CsCl-type PdMg (+2% uniaxial strain along [001]) was studied in PET-MAD-S 1.6 (machine-learned potential), where its energy relative to the unstrained cell equals 0.424 meV/atom and its uniaxial stress, positive in tension equals 0.462 GPa.
ordered Ge$_{0.25}$Si$_{0.75}$O$_{2}$ [Immm] (+2.25% shear strain between [010] and [100]) was studied in rigid-ion Morse (force field), where its energy relative to the unstrained cell equals 2.387 meV/atom and its shear stress equals 3.957 GPa.
α-quartz SiO2 [P3221] (-3.6% uniaxial strain along [0001]) was studied in PBE+D3, where its energy relative to the unstrained cell equals 5.547 meV/atom and its uniaxial stress, positive in tension equals -3.918 GPa.
Within MACE-MPA-0 (machine-learned potential), Sn4Ge9Si3 [Cm] (-2% biaxial strain in the (100) plane) is found to have an energy relative to the unstrained cell of 7.966 meV/atom and a mean in-plane stress, positive in tension of -2.585 GPa.
ordered Hf$_{0.5}$Ti$_{0.5}$N [P$\bar{6}$m2] (+1.5% shear strain between [11-20] and [1-100]) was studied in MACE-MPA-0 (machine-learned potential), where its energy relative to the unstrained cell equals 1.291 meV/atom and its shear stress equals 2.597 GPa.
Within PBE+D3(BJ), BiSb3Se2Te3S [Cm] (+3.6% shear strain between [010] and [100]) is found to have an energy relative to the unstrained cell of 3.004 meV/atom and a shear stress of 0.899 GPa.
Nb$_{2}$TaC$_{3}$ [Immm] (+1% biaxial strain in the (001) plane) was studied in SevenNet-0 (machine-learned potential), where its energy relative to the unstrained cell equals 3.288 meV/atom and its mean in-plane stress, positive in tension equals 4.593 GPa.
GaAlSb2 [P-4m2] (-3% biaxial strain in the (001) plane) was studied in PET-OMAD-S (machine-learned potential), where its energy relative to the unstrained cell equals 12.78 meV/atom and its mean in-plane stress, positive in tension equals -2.392 GPa.
Within PET-MAD-S 1.6 (machine-learned potential), PbFCl-type SrFCl (+1.5% uniaxial strain along [100]) is found to have an energy relative to the unstrained cell of 0.880 meV/atom and a uniaxial stress, positive in tension of 0.954 GPa.
Within PET-OMAD-S (machine-learned potential), GaInO$_{3}$ [R3c] (+1.8% shear strain between [1-100] and [11-20]) is found to have an energy relative to the unstrained cell of 0.937 meV/atom and a shear stress of 1.455 GPa.
Within rigid-ion Morse (force field), alumina (Al$_{2}$O$_{3}$) [R$\bar{3}$] (+4.5% shear strain between [1-100] and [0001]) is found to have an energy relative to the unstrained cell of 5.214 meV/atom and a shear stress of 4.285 GPa.
Within BLYP, ordered Sc$_{0.5}$In$_{0.5}$N [Cm] (-2.25% uniaxial strain along [010], other dimensions held) is found to have an energy relative to the unstrained cell of 6.888 meV/atom and a uniaxial stress, positive in tension of -7.783 GPa.
MoW$_{2}$N$_{3}$ [R3] (+1.6% biaxial strain in the (0001) plane, other dimensions held) was studied in PET-MAD-S 1.6 (machine-learned potential), where its energy relative to the unstrained cell equals 8.616 meV/atom and its mean in-plane stress, positive in tension equals 7.248 GPa.
Al$_{2}$Y$_{5}$LaO$_{12}$ [Cm] (+1.12% shear strain between [001] and [010]) was studied in PET-MAD-S 1.6 (machine-learned potential), where its energy relative to the unstrained cell equals 0.295 meV/atom and its shear stress equals 0.632 GPa.
ordered SnSe$_{1.25}$S$_{0.75}$ [Cm] (+4.5% uniaxial strain along [001], other dimensions held) was studied in PBE+D3(BJ), where its energy relative to the unstrained cell equals 3.765 meV/atom and its uniaxial stress, positive in tension equals 0.982 GPa.
Within PET-OMat-S (machine-learned potential), cubic tungsten trioxide (-0.75% biaxial strain in the (001) plane) is found to have an energy relative to the unstrained cell of 3.209 meV/atom and a mean in-plane stress, positive in tension of -4.860 GPa.
ordered In$_{0.5}$Ga$_{0.5}$Se [P3m1] (+1.5% biaxial strain in the (0001) plane) was studied in PBE+D3(BJ), where its energy relative to the unstrained cell equals 3.039 meV/atom and its mean in-plane stress, positive in tension equals 1.285 GPa.
Within MACE-MPA-0 (machine-learned potential), Ti5Al2C3 [R-3m] (-2% biaxial strain in the (0001) plane) is found to have an energy relative to the unstrained cell of 13.04 meV/atom and a mean in-plane stress, positive in tension of -8.233 GPa.
Within PBE, LiSbTi$_{2}$S$_{6}$ [R3] (+1.5% uniaxial strain along [0001], other dimensions held) is found to have an energy relative to the unstrained cell of 0.953 meV/atom and a uniaxial stress, positive in tension of 1.063 GPa.
Within r²SCAN, cubic ruthenium ditelluride (+3% biaxial strain in the (001) plane, other dimensions held) is found to have an energy relative to the unstrained cell of 35.39 meV/atom and a mean in-plane stress, positive in tension of 7.834 GPa.
Within PET-OMAD-S (machine-learned potential), Al$_{2}$Ba$_{3}$Si$_{2}$ [Immm] (-0.5% biaxial strain in the (001) plane) is found to have an energy relative to the unstrained cell of 0.397 meV/atom and a mean in-plane stress, positive in tension of -0.416 GPa.
Within rigid-ion Morse (force field), Sr4Ti3O10 [I4/mmm] (+0.8% uniaxial strain along [100]) is found to have an energy relative to the unstrained cell of 0.396 meV/atom and a uniaxial stress, positive in tension of 1.222 GPa.
Within PBE, alpha-Al2S3 [P61] (+2% biaxial strain in the (0001) plane) is found to have an energy relative to the unstrained cell of 2.916 meV/atom and a mean in-plane stress, positive in tension of 1.018 GPa.
ordered Ge$_{0.75}$Si$_{0.25}$ [R3m] (-2.25% biaxial strain in the (0001) plane) was studied in GFN1-xTB (tight binding), where its energy relative to the unstrained cell equals 11.73 meV/atom and its mean in-plane stress, positive in tension equals -3.583 GPa.
Within PBEsol, an atomically thin sheet of Ge$_{5}$SiP$_{6}$ (+1.2% biaxial strain in its plane) is found to have an energy relative to the unstrained cell of 2.691 meV/atom and a mean in-plane stress, positive in tension of 1.143 N/m.
Within PBEsol, gallium nitride (GaN) (+2.4% biaxial strain in the (11-20) plane) is found to have an energy relative to the unstrained cell of 14.17 meV/atom.
Within Stillinger-Weber (force field), wurtzite zinc selenide (+2% biaxial strain in the (0001) plane) is found to have an energy relative to the unstrained cell of 6.550 meV/atom and a mean in-plane stress, positive in tension of 2.375 GPa.
Within PBEsol, a 2D form of Pd2TeSeS2 (+2% equibiaxial in-plane strain) (remark: doubtful: it includes the strain energy of another functional's geometry) is found to have an energy relative to the unstrained cell of 17.18 meV/atom.
ordered Sn$_{0.5}$Si$_{0.5}$O$_{2}$ [C2] (+3% biaxial strain in the (100) plane, other dimensions held) was studied in SevenNet-l3i5 (machine-learned potential), where its energy relative to the unstrained cell equals 5.386 meV/atom and its mean in-plane stress, positive in tension equals 1.500 GPa.
An atomically thin sheet of tin disulfide (SnS$_{2}$) (+1.5% biaxial strain in its plane) was studied in LDA, where its energy relative to the unstrained cell equals 4.703 meV/atom and its mean in-plane stress, positive in tension equals 1.353 N/m.
Within PET-OMAD-S (machine-learned potential), chalcopyrite CuBS$_{2}$ (+2.4% biaxial strain in the (001) plane, other dimensions held) is found to have an energy relative to the unstrained cell of 12.89 meV/atom and a mean in-plane stress, positive in tension of 5.916 GPa.
Within SevenNet-l3i5 (machine-learned potential), TaZrPb$_{2}$O$_{6}$ [P4/mmm] (-2.25% biaxial strain in the (001) plane, other dimensions held) is found to have an energy relative to the unstrained cell of 17.98 meV/atom and a mean in-plane stress, positive in tension of -9.525 GPa.